compound & system & functional & remark & result \\
\hline
thermal ALD of NiSi on Ni/Si-terminated NiSi(111) from Ni(iPr-amd)2, then SiH2Cl2 & doses: 10 Pa for 2 s then 100 Pa for 10 s, with 5 s purges, iPr-amd: N,N'-diisopropylacetamidinate & a mean-field microkinetic model on r2SCAN+rVV10//rev-vdW-DF2 (worse than guessing on published processes) & this model missed its lab check; growth from the precursor alone may be false; the precursor already loosens a ligand as it lands; the model has no sink for the precursor's carbon, so any that stays limits growth; some by-products' volatility is assumed; no growth of NiSi, with solid C favoured; that may be false, as this functional puts deposition too far uphill & net Ni deposition per ALD cycle at 200 °C 0.00 atoms/nm²; net Si deposition per ALD cycle at 200 °C 0.00 atoms/nm²; net Ni deposition per ALD cycle at 300 °C 0.00 atoms/nm²; net Si deposition per ALD cycle at 300 °C 0.00 atoms/nm² \\
thermal ALD of NiSi2 on Si-terminated NiSi2(111) from Ni(CH2CHCH2)Cp, then SiH4 & doses: 10 Pa for 2 s then 100 Pa for 10 s, with 5 s purges & a mean-field microkinetic model on optB88-vdW//rev-vdW-DF2 (worse than guessing on published processes) & this model missed its lab check; growth from the precursor alone may be false; the model has no sink for the precursor's carbon, so any that stays limits growth; no growth of NiSi2, with solid C favoured; that may be false, as this functional puts deposition too far uphill & net Ni deposition per ALD cycle at 100 °C 0.00 atoms/nm²; net Si deposition per ALD cycle at 100 °C 0.00 atoms/nm²; net Ni deposition per ALD cycle at 200 °C 0.011 atoms/nm²; net Si deposition per ALD cycle at 200 °C 0.0057 atoms/nm² \\